Computed values

crystal	space group	theory	result
lutetium yttrium bromide (LuYBr6)	No. 38	r²SCAN+rVV10	crystallographic density Dx 5.52 g cm⁻³; formation energy with respect to competing phases 30 meV/atom; atomization energy per atom 4.29 eV per atom
potassium manganese oxide (KMnO2)	No. 59	r²SCAN+rVV10	crystallographic density Dx 4.06 g cm⁻³; atomization energy per atom 4.55 eV per atom
CsGeF3	No. 160	PBE	crystallographic density Dx 3.82 g cm⁻³; formation energy with respect to competing phases 32 meV/atom; atomization energy per atom 4.04 eV per atom
manganese iridium nitride (Mn6Ir2N)	No. 123	r2SCAN	crystallographic density Dx 10.44 g cm⁻³; formation energy with respect to competing phases 17 meV/atom; atomization energy per atom 4.69 eV per atom; density of states at the Fermi level 0.45 per eV per atom